First-principles data

When the etch step (*O)GeF3 + H2O(g) → *OH + GeF3(OH)(g) (H2O breaking the last Ge-O back bond; once the site has reacted with 2 HF; Ge in place of the reacting Si atom; the site also has a dative bond to *OH) on (101)-oriented α-cristobalite SiO2 with 4.9 single surface silanol groups per square nanometer (cell area 1.63 nm²) is calculated with r²SCAN+rVV10, the ΔZPE‡ (relative to the adsorbed state) is -0.11 eV, the zero-point energy correction to the TS energy with respect to the isolated reactants is 0.01 eV, the ZPE correction to E_ads (before reaction) is 0.12 eV and the change in zero-point energy from isolated reactants to isolated products is 0.01 eV.
When the etch step (*Si)2(*SiF)CF → the surface without it + CF2(g) (CF2 leaving, with its neighbour's F; C in place of the reacting Si atom) on Si(100)-(2×1), with one F on each dimer atom (1.18 nm² cell) is calculated with r²SCAN+rVV10 (remark: the saddle covers only part of the step), the zero-point correction to the activation barrier is -0.06 eV.
When the etch step (*Si)2Ge(OH)2 + H2O(g) + H2O(g) → (*Si)Ge(OH)3 + *SiH + H2O(g) (H2O breaking the Ge-Si back bond, with a second H2O as the proton's relay; once the site has reacted with 1 H2O) on Si0.5Ge0.5(100)-(2×1), with one H on each dimer atom (at the Ge that starts bonded to O at 1.79, O at 1.81, Si at 2.40 and Si at 2.41 Å, whose 2.40 Å bond breaks, 1.22 nm² cell) is calculated with r²SCAN+rVV10 (remark: one random arrangement of the alloy), the ΔZPE‡ (relative to the adsorbed state) is -0.15 eV, the zero-point energy correction to the TS energy with respect to the isolated reactants is 0.07 eV, the ZPE correction to the coadsorption energy of both molecules before reaction is 0.22 eV and the change in zero-point energy from isolated reactants to isolated products is 0.01 eV.
When the reaction SiH2Cl2(g) → SiHCl2* + H* (dissociative adsorption) at two neighbouring top atoms (bare C and bare C) on otherwise H-covered 4H-SiC(000-1) (0.98 nm² supercell) is calculated with r²SCAN+rVV10, the ΔZPE‡ (transition state minus adsorbed state) is -0.10 eV, the ZPE correction to the transition state energy, referenced to the separated reactants is -0.09 eV, the ΔZPE_ads before reaction is 0.01 eV and the zero-point vibrational energy (ZPVE) correction to the reaction energy of the product relative to the separated reactants is 0.13 eV.